Q: What does DFT (r2SCAN) give for MnRh₆Ga₅ (Cmmm)?
A: The unscreened plasma frequency is 4.09 eV, the RMS Fermi velocity is 7.10 ×10⁵ m/s, the λ × ρ_0 is 22.8 ×10⁻¹⁶ Ω m², the minimum unscreened plasma frequency is 3.72 eV, the largest principal plasma frequency is 4.47 eV and the figure of merit ρλ along the optimal transport axis is 18.9 ×10⁻¹⁶ Ω m².